Simulation summary

crystal; system; method; remark; length of the new Si-H bond in the product [Å]
dimerized Si0.5Ge0.5(100)-(2×1) with all dimer atoms singly capped by fluorine; "etch step (*Si)SiF3 + HF(g) → *SiH + SiF4(g) (HF breaking the last Si-Si back bond; once the site has reacted with 2 F2), at the Si that starts bonded to F at 1.56, F at 1.58, F at 1.59 and Si at 2.34 Å, whose 2.34 Å bond breaks, 1.22 nm² cell"; r2SCAN+rVV10; "may include the relief of strain in an etched pit; one random arrangement of the alloy; other bonds change too"; 1.47
slab of Si(111) whose top-layer atoms are each capped with one H; etch step (*Si)SiH2F + HF(g) + H2O(g) → *SiH + H2O(g) + SiH2F2(g) (HF breaking the last Si-Si back bond, with H2O as the proton's relay), 1.15 nm² cell; r2SCAN+rVV10; -; 1.50